DFT results

| formula | case | functional | remark | (+2/+1) charge transition level above the VBM of GaN [eV] |
|---|---|---|---|---|
| F on N's site near the interface of Al2O3 on GaN(0001) | 0.4 Å into the GaN from interface 1, the Ga face, (0001), of GaN against Al2O3 | TASK | one site in one model; a metastable level in HSE06; the same calculation in HSE06 missed its lab check | 2.40 |